{"formula": "IrSbP", "sg": "P21/c", "xc": "HSE06 with spin-orbit coupling", "excess of the least direct gap over the band gap by HSE06 with spin-orbit coupling [eV]": 0.02, "narrowing of HSE06's band gap by spin-orbit coupling [eV]": 0.06}
{"formula": "BiCl3", "sg": "P21/c", "xc": "HSE06 with spin-orbit coupling", "excess of the least direct gap over the band gap by HSE06 with spin-orbit coupling [eV]": 0.17, "narrowing of HSE06's band gap by spin-orbit coupling [eV]": 0.69}
{"formula": "CuSi4P3", "sg": "Pmm2", "xc": "HSE06 with spin-orbit coupling", "excess of the least direct gap over the band gap by HSE06 with spin-orbit coupling [eV]": 0.05, "narrowing of HSE06's band gap by spin-orbit coupling [eV]": 0.00}
{"formula": "Zn3As2", "sg": "Aea2", "xc": "HSE06 with spin-orbit coupling", "excess of the least direct gap over the band gap by HSE06 with spin-orbit coupling [eV]": 0.00, "narrowing of HSE06's band gap by spin-orbit coupling [eV]": 0.09}
{"formula": "AuLiS", "sg": "Cmme", "xc": "HSE06 with spin-orbit coupling", "excess of the least direct gap over the band gap by HSE06 with spin-orbit coupling [eV]": 0.65, "narrowing of HSE06's band gap by spin-orbit coupling [eV]": 0.15}
{"formula": "Tl3InCl6", "sg": "R-3", "xc": "HSE06 with spin-orbit coupling", "excess of the least direct gap over the band gap by HSE06 with spin-orbit coupling [eV]": 0.22, "narrowing of HSE06's band gap by spin-orbit coupling [eV]": 0.10}
{"formula": "Cu2SiTe3", "sg": "Cc", "xc": "HSE06 with spin-orbit coupling", "excess of the least direct gap over the band gap by HSE06 with spin-orbit coupling [eV]": 0.09, "narrowing of HSE06's band gap by spin-orbit coupling [eV]": 0.20}
{"formula": "BiSrCs", "sg": "P4/nmm", "xc": "HSE06 with spin-orbit coupling", "excess of the least direct gap over the band gap by HSE06 with spin-orbit coupling [eV]": 0.00, "narrowing of HSE06's band gap by spin-orbit coupling [eV]": 0.39}
{"formula": "BiLuNa2S4", "sg": "P2/m", "xc": "HSE06 with spin-orbit coupling", "excess of the least direct gap over the band gap by HSE06 with spin-orbit coupling [eV]": 0.11, "narrowing of HSE06's band gap by spin-orbit coupling [eV]": 0.53}
{"formula": "Cs2TeS3", "sg": "Cc", "xc": "HSE06 with spin-orbit coupling", "excess of the least direct gap over the band gap by HSE06 with spin-orbit coupling [eV]": 0.03, "narrowing of HSE06's band gap by spin-orbit coupling [eV]": 0.04}